A Ga atom (bonded to 4 O; 3.43 Å from the defect) at interstitial H (charge -1; as a hydroxyl; nearest metals Ga at 2.4 Å, Ga at 2.5 Å, Ga at 2.5 Å, Ga at 2.7 Å and Ga at 2.8 Å) in amorphous In-Ga-O with In:Ga = 1:5 was studied in DFT-r2SCAN (remark: not checked against measurements; a learned potential made the glass; metals trap two of the electrons, and in HSE06 such forms are almost never as stable as charge +1; without the cell's charged background, about 0.2 eV higher per unit of positive charge; with the core hole its sign may differ), where its initial-state ΔBE(Ga 1s) vs. the Ga mean in the defect-free film equals 0.15 eV and its defect-induced initial-state shift in the Ga 1s binding energy of the same atom equals -0.15 eV.